r2SCAN run on orthorhombic CaPd6Au5 intermetallic (space group Immm) finished: mean interband ε″ (800–2500 nm) = 31
r2SCAN run on tetragonal YRuIn5 intermetallic (space group P4/mmm) finished: mean interband ε″ (800–2500 nm) = 29
r2SCAN run on Ni2PtIn (space group I4/mmm) finished: mean interband ε″ (800–2500 nm) = 48
r2SCAN+rVV10 run on tetragonal lithium barium mercury antimonide (Li3Ba2HgSb4) (space group P-4m2) finished: mean interband ε″ (800–2500 nm) = 3.7
r2SCAN run on SrHfPt (space group P4/nmm) finished: mean interband ε″ (800–2500 nm) = 12
r2SCAN run on La2Sc2Sn2O (space group I4/mmm) finished: mean interband ε″ (800–2500 nm) = 18
r2SCAN run on tetragonal BaGa2Al2 intermetallic (space group I4/mmm) finished: mean interband ε″ (800–2500 nm) = 24
r2SCAN run on orthorhombic MoRhIr4 intermetallic (space group Cmmm) finished: mean interband ε″ (800–2500 nm) = 87
r2SCAN run on tetragonal Zr4InGa intermetallic (space group P4/mcc) finished: mean interband ε″ (800–2500 nm) = 31
r2SCAN run on orthorhombic Pd2Au5Al intermetallic (space group Pbam) finished: mean interband ε″ (800–2500 nm) = 42
r2SCAN run on LaIrCd (space group Cmcm) finished: mean interband ε″ (800–2500 nm) = 35
r2SCAN run on tetragonal SrIr2Al2 intermetallic (space group P4/nmm) finished: mean interband ε″ (800–2500 nm) = 29
r2SCAN run on SrZn2GaAl (space group Imm2) finished: mean interband ε″ (800–2500 nm) = 18
r2SCAN+rVV10 run on monoclinic yttrium zinc telluride (Y6ZnTe5) (space group C2/m) finished: mean interband ε″ (800–2500 nm) = 12
r2SCAN run on orthorhombic Tb3Ag3Ga8 intermetallic (space group Immm) finished: mean interband ε″ (800–2500 nm) = 38
r2SCAN run on TaGe2 (space group P4/nmm) finished: mean interband ε″ (800–2500 nm) = 15
r2SCAN run on orthorhombic Ag6ZnSn intermetallic (space group Amm2) finished: mean interband ε″ (800–2500 nm) = 40
r2SCAN run on rhombohedral HfCu8Au3 intermetallic (space group R3m) finished: mean interband ε″ (800–2500 nm) = 61
r2SCAN run on cubic LaYCuAg intermetallic (space group F-43m) finished: mean interband ε″ (800–2500 nm) = 29
r2SCAN run on tetragonal YPd6In intermetallic (space group P4/mmm) finished: mean interband ε″ (800–2500 nm) = 31
r2SCAN run on orthorhombic scandium ruthenium boride (ScRuB4) (space group Pbam) finished: mean interband ε″ (800–2500 nm) = 25
r2SCAN run on tetragonal scandium rhodium palladium boride (Sc2Rh4Pd2B) (space group I4/mmm) finished: mean interband ε″ (800–2500 nm) = 29
r2SCAN run on Ce2RhIr (space group P21/m) finished: mean interband ε″ (800–2500 nm) = 35
r2SCAN run on orthorhombic Ti2NiCu3 intermetallic (space group Fddd) finished: mean interband ε″ (800–2500 nm) = 51
r2SCAN run on tetragonal LaHfIr2Al intermetallic (space group I-4m2) finished: mean interband ε″ (800–2500 nm) = 35
r2SCAN run on HfNb2Al2 (space group P4/mbm) finished: mean interband ε″ (800–2500 nm) = 20
r2SCAN run on hexagonal Y5Ge3O (space group P6_3/mcm) finished: mean interband ε″ (800–2500 nm) = 18
r2SCAN run on tetragonal HfCrIr2 intermetallic (space group P4/mmm) finished: mean interband ε″ (800–2500 nm) = 28
r2SCAN run on tetragonal Fe2NbAl intermetallic (space group P4/mmm) finished: mean interband ε″ (800–2500 nm) = 38
r2SCAN run on tetragonal Hf2NbGa intermetallic (space group P4/mmm) finished: mean interband ε″ (800–2500 nm) = 27
r2SCAN run on orthorhombic Pd3CuZn intermetallic (space group Cmcm) finished: mean interband ε″ (800–2500 nm) = 33
r2SCAN run on rhombohedral Ba2Pd3Ag intermetallic (space group R-3m) finished: mean interband ε″ (800–2500 nm) = 21